crystal	case	theory	remark	¹¹⁵In nuclear quadrupole coupling constant (C_Q) [MHz]
amorphous In2O3	In atom (bonded to 6 O at 2.11 to 2.56 Å), defect-free, quenched sample 1	r2SCAN with semicore states	such values missed their lab check, which had only other elements; a learned potential made the glass	-215